{"compound": "trigonal RuCo", "space_group": "P3m1, no. 156", "system": "+1.6% uniaxial strain along [0001]", "method": "DFT-PBEsol", "theoretical bandgap energy [eV]": 0.0}
{"compound": "cubic Y₃TiN₄", "space_group": "Pm3̄m, no. 221", "method": "DFT-PBE", "theoretical bandgap energy [eV]": 0.0}
{"compound": "tetragonal RuWO₅", "space_group": "I4mm, no. 107", "system": "+2.25% shear strain between [100] and [001]", "method": "DFT-HSE06", "theoretical bandgap energy [eV]": 0.0}
{"compound": "zinc-blende TiC", "space_group": "F-43m", "method": "DFT (LDA)", "theoretical bandgap energy [eV]": 0.3}